ωB97M-V//r2SCAN+rVV10 with a CCSD(T) cluster correction predicts that the reaction O-SiH(NMe2)2* + H2O + H2O → O-SiH(NMe2)(OH)* + HNMe2 + H2O (co-reactant's ligand exchange; following O-H* + SiH(NMe2)3 → O-SiH(NMe2)2* + HNMe2; the grafted Si is bonded to one O of the surface) on α-cristobalite SiO2(101) surface with a single-silanol density of 4.9 nm⁻² (1.63 nm² cell) (remark: not checked against measurements) has a co-adsorption energy of both molecules before reaction (negative if bound) of -1.24 eV, a reaction energy (from the separated reactants to the separated products) of -0.13 eV, a reaction energy (from the separated reactants to the adsorbed products, before desorption) of -1.07 eV and a desorption energy of both gaseous products of 0.95 eV. r2SCAN+rVV10 gives the etch step (*Si)(*SiH)2SiH + HF(g) + NH3(g) → (*Si)(*SiH)2SiF + H2(g) + NH3(g) (HF replacing H, with NH3 as the proton's relay) on Si(110) surface with each topmost Si atom bonded to one H atom (1.25 nm² cell) (remark: not checked against measurements) a co-adsorption energy of both molecules before reaction (negative if bound) of -0.89 eV, a reaction energy (from the separated reactants to the separated products) of -1.01 eV, a reaction energy (from the separated reactants to the adsorbed products, before desorption) of -1.25 eV and a desorption energy of both gaseous products of 0.24 eV. rev-vdW-DF2//r2SCAN+rVV10 predicts that the etch step (*Ge)3GeH + HF(g) + HF(g) → (*Ge)3GeF + HF(g) + H2(g) (HF replacing H, with a second HF as the proton's relay) on Ge(111) surface with each topmost Ge atom bonded to one H atom (1.25 nm² cell) (remark: not checked against measurements) has a co-adsorption energy of both molecules before reaction (negative if bound) of -0.50 eV, a reaction energy (from the separated reactants to the separated products) of -0.42 eV, a reaction energy (from the separated reactants to the adsorbed products, before desorption) of -0.90 eV and a desorption energy of both gaseous products of 0.48 eV. HSE06-D3(BJ)//r2SCAN+rVV10 with a ωB97M-V cluster correction gives the etch step (*Ge)2Si(OH)2 + H2O(g) + H2O(g) → (*Ge)Si(OH)3 + *GeH + H2O(g) (H2O breaking the Si-Ge back bond, with a second H2O as the proton's relay; once the site has reacted with 1 H2O) on (2×1)-reconstructed Si0.5Ge0.5(100) surface with each dimer atom terminated by one hydrogen atom (at the Si that starts bonded to O at 1.64, O at 1.65, Ge at 2.38 and Ge at 2.39 Å, whose 2.38 Å bond breaks, 1.22 nm² cell) (remark: not checked against measurements; one random arrangement of the alloy) a co-adsorption energy of both molecules before reaction (negative if bound) of -0.97 eV, a reaction energy (from the separated reactants to the separated products) of -0.78 eV, a reaction energy (from the separated reactants to the adsorbed products, before desorption) of -1.04 eV and a desorption energy of the gaseous product of 0.26 eV. rev-vdW-DF2//r2SCAN+rVV10 gives the etch step (*N)3SiF + HF(g) + H2O(g) → (*N)2SiF2 + *NH + H2O(g) (HF breaking the Si-N back bond, with H2O as the proton's relay) on non-crystalline Si3N4 with areal densities of 4.3 fluorine atoms/nm² and 4.3 NH groups/nm² (at the Si that starts bonded to F at 1.58, N at 1.73, N at 1.77 and N at 1.80 Å, whose 1.77 Å bond breaks, 1.16 nm² cell) (remark: not checked against measurements; one patch of a glass that a learned potential made; one site of one small amorphous model; the surface is metastable, as it has a lower form) a co-adsorption energy of both molecules before reaction (negative if bound) of -1.16 eV and a reaction energy (from the separated reactants to the separated products, at the best site found) of -1.81 eV. RPBE//r2SCAN+rVV10 predicts that the etch step (*C)2SiF2 + HF(g) + H2O(g) → (*C)SiF3 + *CH + H2O(g) (HF breaking the Si-C back bond, with H2O as the proton's relay; once the site has reacted with 1 HF) on 4H-SiC(0001), with one H on each top Si atom (0.98 nm² cell) (remark: not checked against measurements; on the hexagonally stacked one of this polytype's two terraces) has a co-adsorption energy of both molecules before reaction (negative if bound) of -0.33 eV.